Simulation summary

Ba₂Ge(210) (Pnma) by DFT (r2SCAN) → γ_surf 0.54 J m⁻²
CrNb₄Se₈ (P6₃/mmc) by r2SCAN+rVV10 → largest atomic magnetic moment 2.88 μB, magnetic polarization J 0.00 T, unsigned degree of spin polarisation at EF 0.00 %, energy change from FM to the most stable non-FM ordering -14 meV per magnetic atom
NiAl₂O₅ (P4/mmm) by r2SCAN+U → crystal density 3.73 g/cm³, decomposition energy ΔEd (compound minus competing phases) 357 meV atom⁻¹, total density of states (TDOS) at EF 0.56 per eV per atom
Rh₃V₂O₁₀ (P2₁/c) by r2SCAN+rVV10 (remark: the magnetic order is undecided) → largest atomic magnetic moment 0.19 μB, magnetic polarization J 0.06 T, unsigned degree of spin polarisation at EF 100 %, energy change from FM to the most stable non-FM ordering 0.0 meV per magnetic atom
BeB₂O₄ (I-42d) by DFT (r2SCAN) → E_f -2.58 eV atom⁻¹
Cr2Nb13O15 (C2/m) by DFT (r2SCAN) (remark: the magnetic order is undecided) → largest atomic magnetic moment 2.08 μB, magnetic polarization J 0.00 T, unsigned degree of spin polarisation at EF 0.00 %, energy change from FM to the most stable non-FM ordering -3 meV per magnetic atom
LiCaAs(10-10) (P-62m) by DFT (r2SCAN) → γ_surf 1.01 J m⁻²
Ba₄Mn₂TiSbO₁₁(101) (I4₁md) by DFT (r2SCAN) (remark: may be polar) → γ_surf 0.97 J m⁻²
ScTiMn₂Ge₂ (P-62m) by DFT (r2SCAN) → largest atomic magnetic moment 3.50 μB, magnetic polarization J 0.72 T, unsigned degree of spin polarisation at EF 17 %, energy change from FM to the most stable non-FM ordering 38 meV per magnetic atom
In₂SnO₄ (I4/mmm) by r2SCAN+rVV10 → theoretical smallest direct gap 1.43 eV
Sr3Sb2 (Pnma), no spin by DFT (r2SCAN) → volume 38.1 Å^3/atom
Ti₂FeCoSi (Cm) by DFT (r2SCAN) → E_f -0.49 eV atom⁻¹
Bi₂FePdO₆ (P-1) by r2SCAN+U+rVV10 → magnetic moment per atom 0.00 Bohr magnetons per atom
TiTa₂O₇ (C2/c), spin-paired calculation by r2SCAN+rVV10 → E_f -3.19 eV atom⁻¹
Be₃Al₂C₃ (P6₃/mmc) by r2SCAN+rVV10 → E_f -0.17 eV atom⁻¹
Ni₂WO₅ (P-1) by r2SCAN+U (remark: the magnetic order is undecided) → largest atomic magnetic moment 1.69 μB, magnetic polarization J 0.27 T, energy change from FM to the most stable non-FM ordering -10 meV per magnetic atom
Lu₃ScV₄Ge₄ (P4mm) by DFT (r2SCAN) → volume 18.9 Å^3/atom
Fe₂GaVO₆ (P1) by r2SCAN+U → modulus of rigidity 66 GPa, Young's modulus (Y) 174 GPa
Mn₃Pd(100) (Pmmn) by DFT (r2SCAN) → γ_surf 1.72 J m⁻²
MnRhGe(10-12) (P6₃/mmc) by DFT (r2SCAN) → γ_surf 1.21 J m⁻²
Sc₃RhB₂ (Pnma) by DFT (r2SCAN) → theoretical bandgap energy 0.00 eV
CrRu₃ (P6₃/mmc), spin-paired calculation by DFT (r2SCAN) → theoretical bandgap energy 0.00 eV
Ba₃Ti₄O₉ (C2) by r2SCAN+U → altermagnetic (AM) stabilisation energy ΔE = min(E_non-AM) − min(EAM) -11.6 meV per magnetic atom
La₂CuTiO₆ (P2₁/c) by hybrid DFT (HSE06) → largest atomic magnetic moment 0.71 μB, magnetic polarization J 0.00 T, energy change from FM to the most stable non-FM ordering -97 meV per magnetic atom